[r²SCAN] LN-type TiZnO3: field gradient Vzz (Zn) = 3.77 ×10²¹ V/m², field gradient's asymmetry (Zn) = 0.00, quadrupole coupling size (Zn) = 11.1 MHz, highest NQR line (Zn) = 3.33 MHz, field gradient Vzz (Ti) = 1.82 ×10²¹ V/m², field gradient's asymmetry (Ti) = 0.00
[r²SCAN] CoZr4Si (space group P4/mcc): mean Bader basin volume (Zr) = 18.2 Å³, mean Bader basin volume (Co) = 19.2 Å³, mean Bader basin volume (Si) = 22.0 Å³
[r²SCAN+U+rVV10] C3H4FeO5 (space group Pc): energy above hull = 160 meV/atom, density = 2.27 g/cm³
[r²SCAN] GaZn3Ba2 (space group Cm): states at the Fermi level = 0.45 per eV per atom
[HSE] BiAgBa2O6 (space group C2/m): calculated band gap = 1.59 eV
[r²SCAN] Sn5InCo3 (space group P6/mmm): nearest neighbours (Co–Co) = 2.62 Å, nearest neighbours (Co–Sn) = 2.62 Å, nearest neighbours (In–Sn) = 3.47 Å
[r²SCAN] Sr3Pd7Zn2 (space group R-3m): states at the Fermi level per eV per atom of its element (Sr 4d) = 0.32, states at the Fermi level per eV per atom of its element (Pd 4d) = 0.19, states at the Fermi level per eV per atom of its element (Zn 3d) = 0.008
[r²SCAN+U] SrZn2MnF8 (space group I-4): field gradient Vzz (Sr) = -2.14 ×10²¹ V/m², field gradient's asymmetry (Sr) = 0.00, quadrupole coupling size (Sr) = 15.8 MHz, highest NQR line (Sr) = 2.63 MHz, field gradient Vzz (Mn) = 0.051 ×10²¹ V/m², field gradient's asymmetry (Mn) = 0.00